First-principles data

At the r²SCAN, intrinsic part, bands filled at 300 K level, trigonal PbBi₄Se (P3m1) shows a spin Hall conductivity in r2SCAN with the spin along its own flow of 409 ħ/e S/cm and a spin Hall conductivity in r2SCAN of 610 ħ/e S/cm. According to r²SCAN, MgAl2As2 (R-3m) has a bulk modulus of 68 GPa. At the HSE06 level, GeSiO4 (I-4) shows a net moment of 0.00 μB/atom. At the HSE06 level, monoclinic BaWO₃F₂ (P2₁) shows a net moment of 0.00 μB/atom. At the r²SCAN level, cubic Y₈CP₆ (Fm3̄m) shows a density of 4.26 g/cm³, an energy above competing phases of 20 meV/atom, a cohesive energy of 5.62 eV/atom and a states at Fermi level of 0.26 per eV per atom. According to r²SCAN+U, Gd2CuTiO6 (P21/m) has a volume of 11.6 Å³/atom. At the r²SCAN level, a (0001)-oriented trigonal Cs₂Lu₄Ga₄Hf₄O₂₁ surface (P3) shows a surface energy of 0.25 J/m2. According to r²SCAN, of the electrons alone, at long wavelengths, triclinic TlBaLaSi₃O₉ (P1̄) has a refractive index of 1.804 and a birefringence of 0.038. According to HSE06, with r²SCAN's spin-orbit correction, monoclinic Bi₂ZrO₄F₂ (P2₁/c) has a calculated band gap in the photodiode of 3.99 eV. According to an independent-particle absorption spectrum (r²SCAN, shifted to HSE06's gap), rhombohedral AgUS₃ (R3c) has a calculated height of the onset of absorption above the band gap of 0.02 eV, a birefringence at 589 nm of 0.191 and a refractive index at 589 nm of 2.83. According to r²SCAN, monoclinic K₂Be₂Si₃O₉ (P2₁/c) has a volume of 12.8 Å³/atom. At the HSE06 level, monoclinic thionyl fluoride (Cm) shows a calculated band gap of 6.68 eV. According to r²SCAN, hexagonal sodium fluoride (P6₃/mmc) (temperature: 300) has a lattice thermal conductivity along c at 300 K by the Boltzmann equation in r2SCAN of 8.19 W/(m K). As measured, NaF (Fm-3m) has a thermal conductivity of 10.5 W/(m K) (polycrystal, 273 K, pressed at 8000 atm). According to the bands' velocities (r²SCAN, with PBEsol's spin-orbit correction), tetragonal Hf₃Al₇Si₂ (I4̄m2) (spin-orbit: if heavy) has a plasma energy in r2SCAN of 3.02 eV. At the r²SCAN level, SrTa2Si4O14 (Cm) shows a net moment of 0.00 μB/atom. According to r²SCAN, hexagonal FeZn₃ (P6₃/mmc) has a shear modulus of 47 GPa and a Young's modulus of 124 GPa.